{"formula": "BaBeO₂ (barium beryllium oxide)", "sg": "Cmce, No. 64", "xc": "r2SCAN+rVV10", "ΔH_f [eV per atom]": -2.98}
{"formula": "YCoSi (yttrium cobalt silicide)", "sg": "P4/nmm, No. 129", "xc": "r2SCAN", "remark": "the magnetic order is undecided", "net magnetization [μB/atom]": 0.09}
{"formula": "ZnTi₂₈N₃₅ (zinc titanium nitride)", "sg": "I4/m, No. 87", "case": "(001) surface plane", "xc": "r2SCAN", "γ_surf [J/m2]": 1.21}
{"formula": "Mg-Zr-Zn compound Mg₂Zr₃Zn₂", "sg": "I4/mmm, No. 139", "case": "(001) surface plane", "xc": "r2SCAN", "γ_surf [J/m2]": 0.75}
{"formula": "Tm-Au compound TmAu₂", "sg": "I4/mmm, No. 139", "xc": "r2SCAN", "remark": "4f moments left out", "net magnetization [μB/atom]": 0.00}
{"formula": "SrCaHf2O6", "sg": "P42/nmc", "xc": "evGW0 from r2SCAN", "evGW0 direct band gap [eV]": 6.88}
{"formula": "RbCu₄P₂ (rubidium copper phosphide)", "sg": "R3̄m, No. 166", "xc": "r2SCAN", "ΔH_f [eV per atom]": -0.25}
{"formula": "Cu₁₉O₂₀ (copper oxide)", "sg": "P1̄, No. 2", "xc": "r2SCAN+U+rVV10", "atomic volume [Å³/atom]": 10.4}
{"formula": "MgPd₂Sb (magnesium palladium antimonide)", "sg": "I4/mmm, No. 139", "case": "(114) surface plane, slab: large", "xc": "BEEF-vdW, on RPBE's structures", "BEEF-vdW hydrogen adsorption energy E_ads [eV]": -0.10, "BEEF-vdW adsorption energy of CO [eV]": -0.69, "ΔΔE_ads(H − CO) from DFT with BEEF-vdW [eV]": 0.59}
{"formula": "K12Ti11WS30", "sg": "P1", "xc": "r2SCANh", "calculated bandgap energy [eV]": 1.14}
{"formula": "Cu₂SiO₃", "sg": "P6₃/m, No. 176", "xc": "r2SCAN", "B_0 [GPa]": 57}
{"formula": "TiFeIr2", "sg": "Fm-3m", "case": "(110) surface", "xc": "r2SCAN", "WF [eV]": 4.68}